Calculated properties

Within PET-OMat-S (machine-learned potential), Ga6N5As (space group Cm) is found to have an elastic Debye temperature θ$_{D}$ of 500.0 K.
In$_{2}$Al$_{3}$As$_{2}$Sb$_{3}$ (space group Cm) was studied in PET-OMat-S (machine-learned potential), where its elastic Debye temperature θ$_{D}$ equals 253.6 K.
L12 Pt$_{3}$Fe (space group Pm$\bar{3}$m) was studied in DFT (PBE) (remark: not the ground state), where its elastic Debye temperature θ$_{D}$ equals 287.9 K.
In$_{3}$PAsSb (space group Cm) was studied in PBE+D4, where its elastic Debye temperature θ$_{D}$ equals 230.8 K.
YAlN2 (space group R-3m) was studied in DFT (PBEsol), where its elastic Debye temperature θ$_{D}$ equals 645.9 K.
Sr2ZrHfO6 (space group P4mm) was studied in MACE-MPA-0 (machine-learned potential), where its elastic Debye temperature θ$_{D}$ equals 429.8 K.
Within MACE-MPA-0 (machine-learned potential), In$_{2}$GaSb$_{3}$ (space group Imm2) is found to have an elastic Debye temperature θ$_{D}$ of 198.7 K.
wurtzite aluminium antimonide (space group P6$_{3}$mc) was studied in BLYP, where its elastic Debye temperature θ$_{D}$ equals 282.5 K. Measurements on AlSb (F-43m) find a Debye temperature of 292 K.